DFT results

- bixbyite indium oxide [Ia-3], chromium replacing indium (CrIn), charge +1, spin 1, on the In site with 6 O at a mean 2.19 Å, about C2 symmetry, nucleus: In with 6 O at 2.16 to 2.30 Å, 3.35 Å from the atom with the most spin, mean of 2 alike: DD-PBE0 on HSE06 geometries (remark: the isotropic part lacks core polarization) isotropic hyperfine coupling constant a_iso for ¹¹⁵In 39.0 MHz, anisotropic ¹¹⁵In hyperfine interaction constant b (A∥ = a + 2b) 1.22 MHz
- InGaZnO4 [P2/m], W on In's site next to a vacancy of In, Ga and Zn ordered in rows, charge +1, spin 1/2, on the In site with 6 O at a mean 2.19 Å and the In site with 6 O at a mean 2.19 Å, about C1 symmetry, nucleus: In with 6 O at 2.09 to 2.28 Å, 2.23 Å from the atom with the most spin: hybrid DFT (HSE06) (remark: the isotropic part lacks core polarization) isotropic hyperfine coupling constant a_iso for ¹¹⁵In -74.0 MHz, anisotropic ¹¹⁵In hyperfine interaction constant b (A∥ = a + 2b) -2.12 MHz
- cubic indium phosphide [F-43m], indium vacancy (VIn), charge 0, spin 1/2, about Cs symmetry, nucleus: In with 3 P at 2.59 to 2.70 Å and 1 In at 3.09 Å, 3.65 Å from the atom with the most spin, mean of 2 alike: DD-PBE0 on HSE06 geometries (remark: a lower, rearranged state exists; the state is in doubt; the isotropic part lacks core polarization) isotropic hyperfine coupling constant a_iso for ¹¹⁵In 472 MHz, anisotropic ¹¹⁵In hyperfine interaction constant b (A∥ = a + 2b) 17.9 MHz
- diamond cubic silicon, indium–vacancy pair (VSi–InSi), charge -1, spin 1, about D3d symmetry, nucleus: In with 6 Si at 2.83 to 2.85 Å, part of the defect, 2.83 Å from the atom with the most spin: DD-PBE0 on HSE06 geometries (remark: the isotropic part lacks core polarization) isotropic hyperfine coupling constant a_iso for ¹¹⁵In -255 MHz, anisotropic ¹¹⁵In hyperfine interaction constant b (A∥ = a + 2b) 2.34 MHz